Computed values

Within optB88-vdW//rev-vdW-DF2, CH3F on the Al/Cu-terminated (101) facet of the θ phase of CuAl2 (remark: the same calculation in rev-vdW-DF2 missed its lab check on binding energies) is found to have a ΔG of adsorption at 200 °C and a pressure of 10 Pa, harmonic adsorbate model of 0.71 eV, a ΔG of adsorption at 300 °C and a pressure of 10 Pa, harmonic adsorbate model of 0.90 eV and a ΔG of adsorption at 400 °C and a pressure of 10 Pa, harmonic adsorbate model of 1.08 eV.
Within r²SCAN+rVV10//rev-vdW-DF2, Al(N(CH3)2)2(Me-amd) adsorbed on Al-terminated RuAl(100) (Me-amd: N,N'-dimethylacetamidinate) (remark: the same calculation in rev-vdW-DF2 missed its lab check on binding energies) is found to have a ΔG of adsorption at 400 °C and a pressure of 10 Pa, harmonic adsorbate model of -0.26 eV.
Al(CH3)2Cp adsorbed on Al-terminated Ni2Al3(10-11) was studied in rev-vdW-DF2 (remark: this method missed its lab check on binding energies; an adsorbate's ring lies on the surface, and has nearly left its metal), where its ΔG of adsorption at 200 °C and a pressure of 10 Pa, harmonic adsorbate model equals -0.36 eV, its ΔG of adsorption at 300 °C and a pressure of 10 Pa, harmonic adsorbate model equals -0.03 eV and its ΔG of adsorption at 400 °C and a pressure of 10 Pa, harmonic adsorbate model equals 0.30 eV.
H2 adsorbed on Al/Cu-terminated η2-CuAl (001) (b < c < a axis convention) was studied in optB88-vdW//rev-vdW-DF2 (remark: the same calculation in rev-vdW-DF2 missed its lab check on binding energies), where its ΔG of adsorption at 200 °C and a pressure of 10 Pa, harmonic adsorbate model equals 0.67 eV, its ΔG of adsorption at 300 °C and a pressure of 10 Pa, harmonic adsorbate model equals 0.81 eV and its ΔG of adsorption at 400 °C and a pressure of 10 Pa, harmonic adsorbate model equals 0.95 eV.